First-principles data

We ran harmonic transition-state theory on RPBE//rev-vdW-DF2 on the reaction ZnCl2* → ZnCl* + Cl* on W(110) (remark: no saddle was found on the path; a reactant or product has no intact minimum) and found that its log10(k_rev/s⁻¹) at 300 °C, per site at unit coverages is 7.8.
When an isolated system of one neutral krypton atom and one neutral rhodium atom (spin treatment: unrestricted, state: lowest found) is calculated with scalar-relativistic CCSD(T) (remark: less sure, as one determinant describes the pair poorly; unlike r2SCAN's), the net number of unpaired spins at a separation of 2.6 Å is 1.
When an In atom (bonded to 5 O; to 6 O without the defect; 2.54 Å from the defect) at an O vacancy (charge 0; the missing O was bonded to 2 In and 1 Ga; nearest metals Ga at 1.7 Å, In at 2.0 Å, In at 2.5 Å, Zn at 2.9 Å and In at 3.0 Å) in a-InGaZnO4 cooled at a rate of 270 × 10¹² K/s is calculated with HSE06 on r2SCAN geometries (remark: such values missed their lab check, which had only other elements; a learned potential made the glass), the indium-115 quadrupolar coupling C_Q is 289 MHz.
When a surface F atom (bonded to Si; 0.5 Å below the adsorbate-free surface's top heavy atom) beside intact adsorbed MoO2Cl2 on F-terminated Si(100)-(2×1) (one F per dimer atom) (surface concentration Γ = 0.85 nm⁻²) is calculated with HSE06 ΔSCF on r2SCAN+rVV10 geometries (remark: its lab check passed, but had no case like this; a bond of the surface opens), the binding energy Eb of the fluorine 1s level with respect to the vacuum level of the surface without adsorbates (calibrated to one measured line) is 692.14 eV.
When the ligand transfer O* + SO2Cl2 → O-SO2Cl* + Cl*, which hands Cl to a top Ti atom (originally bonded to 5 O) on uncovered (110) surface of TiO2 in the rutile structure (lateral cell area of 1.15 nm²) is calculated with rev-vdW-DF2//r2SCAN+rVV10 (remark: not checked against measurements; a higher saddle may lie on the way; sensitive to the slab's thickness; the barrier may be largely the molecule's release from another site), the reaction barrier with respect to the adsorbed reactant is 1.56 eV, the apparent activation barrier relative to the separated reactants is 0.78 eV, the reverse barrier is 2.75 eV and the overall activation barrier (maximum energy increase from any state to a subsequent one) is 1.56 eV.
We ran ωB97M-V//ωB97X-D3(BJ) on the gas-phase dissociation Mo(CNMe)⁺ → Mo + CNMe⁺ (CNMe: methyl isocyanide) (remark: not checked against measurements) and found that its 0 K dissociation energy is 6.80 eV.
When the V_Sn–H_i center in rutile SnO2 [No. 136] (charge -2, spin 1/2, about C1 symmetry, nucleus: Sn with 6 O at 2.05 to 2.08 Å, 4.0 Å from the atom with the most spin) is calculated with r2SCAN on HSE06 geometries, the spin density integrated over the atom's Voronoi cell is -0.001 electrons.
When gaseous InMe3(CO)⁻ (doublet, anion of: carbonyltrimethylindium) is calculated with ωB97X-D3(BJ), the Hirshfeld charge on In is 0.44 e, the Hirshfeld charge per methyl ligand is -0.33 e, the net Hirshfeld charge on coordinated CO is -0.46 e, the net Hirshfeld spin population at the In site is 0.15, the Hirshfeld spin population on each methyl ligand is 0.01 and the integrated spin density on the CO ligand (Hirshfeld partitioning) is 0.79.
When the (1 -1 0 1)/(-5 6 -1 -7) asymmetric grain boundary (85°) in hcp Ru is calculated with r2SCAN, the excess volume divided by interface area, δV is 0.22 Å and the min. Ru-Ru interatomic distance, d_min is 2.41 Å.
We ran rev-vdW-DF2 on the surface reaction Ta(NH)I(a) → Ta(NH)(a) + I(a) on the N termination of ε-TaN(10-11) (remark: this method puts whole depositions too far uphill) and found that its energy of reaction with all species adsorbed separately is 0.04 eV.
We ran r2SCAN+rVV10//rev-vdW-DF2 on atomic H adsorbed on Mo(110) precovered with 6.8 N per nm² (1.75 nm² cell) (remark: the same calculation in rev-vdW-DF2 missed its lab check on clean surfaces) and found that its ΔEf (vs. H2(g)) is -0.66 eV.
We ran r2SCAN on HSE06 geometries on the P_Ga defect in zinc-blende GaAs (charge +1, spin 1/2, about C3v symmetry, nucleus: As with 4 Ga at 2.45 Å, 7.99 Å from the atom with the most spin, mean of 6 alike) (remark: rough, as it's sensitive to the k-mesh) and found that its ⁷⁵As nuclear quadrupole coupling constant is 5.53 MHz.